polar orthorhombic (Pca21) HfO2 with Ti on 18.8% of the cation sites, stress-free, one quasi-random Hf26Ti6O64 cell, single domain, axis 1 the long one and 3 along the polarization as counted from fluorite by r2SCAN+rVV10 (remark: not checked against measurements) → elastic constant C44 88 GPa, elastic constant C55 75 GPa, elastic constant C66 127 GPa
gas-phase reaction InMe → In + Me by ωB97M-V//PBE0-D3(BJ) in PySCF (remark: not checked against measurements; spin-orbit coupling is treated only roughly) → bond dissociation enthalpy, ΔH_298 217.2 kJ/mol
pseudomorphic Pd/Cu(110) by r2SCAN+rVV10 (remark: this method missed its lab check on wetting) → Eb(1 ML) = (E_slab + N E_atom − EML/slab)/N 4.57 eV, energy of the substrate-capped first monolayer relative to the uncapped overlayer, per film atom -0.05 eV
RhAl in No. 221, O interstitial by LAK + defect scattering theory (remark: not checked against measurements) → Δρ0/c in the dilute limit 14.2 μΩ cm per at.%
the (22-47) twin boundary in WC-type TaN by r2SCAN meta-GGA (remark: not checked against measurements; a lower structure may exist) → grain boundary energy 3.048 J/m2, volume expansion per unit grain boundary area 0.73 angstrom
gas-phase reaction GeMeCl3 → GeCl3 + Me by PBE0-D3(BJ) → bond dissociation enthalpy, ΔH_298 319.6 kJ/mol, reaction entropy ΔSr (298 K, 1 bar) 163 J/(mol K)
SiFI3 adsorbed on Ni/Si-terminated NiSi(111) by r2SCAN+rVV10//rev-vdW-DF2 (remark: the same calculation in rev-vdW-DF2 missed its lab check) → Ead (negative = bound) -0.77 eV, formation energy ΔEf with respect to gaseous HF, SiH4, HI and H2 -4.10 eV
amorphous SiO2 surface with an OH density of 4.1 nm⁻², reaction C2H3O2* + H* → AcOH at a full inhibitor layer of acetic acid (bound by AcOH + OH* → C2H3O2* + H2O; 3.4 per nm²), simulation cell cross-section 1.45 nm² by r2SCAN+rVV10 (remark: one patch of a glass that a learned potential made; the slab has a lower form) → dTS(H–O) of the bond formed in the reaction 1.11 angstrom, dTS(O–Si) of the bond formed in the reaction 2.01 angstrom, O–H separation at the saddle point for the bond that breaks 1.34 angstrom, O–Si separation at the saddle point for the bond that breaks 1.78 angstrom, lower limit on the imaginary-mode wavenumber at the TS 643 cm-1, zero-point energy correction to the activation energy -0.12 eV
gas-phase negative ion formation via e⁻ + IrO2(OH)2 → IrO(OH)2⁻ + O by B2GP-PLYP-D3(BJ)//ωB97X-D3(BJ) (remark: not checked against measurements; a ground state's spin is unsure) → thermochemical reaction threshold ΔE(0 K) 1.54 eV
a-In–Ga–Zn–O with cation ratio In:Ga:Zn = 1:4:1, Ga atom (bonded to 4 O at 1.83 to 1.89 Å) (the 3rd highest in coupling of 3 such), pristine structure from quench run 2 by LAK on r2SCAN geometries (remark: such values missed their lab check; a learned potential made the glass) → nuclear quadrupole coupling constant C_Q of ⁷¹Ga -5.4 MHz
amorphous InGaZnO4 of low density (5.53 g/cm³), In atom (bonded to 4 O and 1 H; to 5 O without the defect; 1.86 Å from the defect) at interstitial H (charge -1; as H on metal; nearest metals Zn at 1.7 Å, In at 1.9 Å, Zn at 3.0 Å, Ga at 3.3 Å and Ga at 3.5 Å) by HSE06 on r2SCAN geometries (remark: such values missed their lab check, which had only other elements; a learned potential made the glass; usually not the lowest form at this charge) → C_Q(¹¹⁵In) 155 MHz
TaC in No. 225, vacancies created by randomly removing Ta atoms, c = 5.8/100 per lattice site, or 12% relative to Ta sites only by DFT (PBEsol) (remark: some light atoms bonded to each other) → crystal density 13.2 g/cc, (V − V_perfect)/V_perfect at equal number of lattice sites (uncertainty ≥ 0.5 pp) -1.1 %